At the r2SCAN+rVV10 level, a surface N atom (bonded to 3 Al, and to Si of the adsorbate; 0.2 Å above the adsorbate-free surface's top heavy atom) beside reacted SiHMe3 (split into C2H7Si (on Al and N) and CH3 (on Al)) on bare AlN(10-10) (coverage 1.08 per nm²) (remark: other products may be lower) shows a shortest N-Al bond distance of 1.93 angstrom, a maximum N–Al bond length of 1.98 angstrom and a bond length between surface N and adsorbate Si of 1.74 angstrom.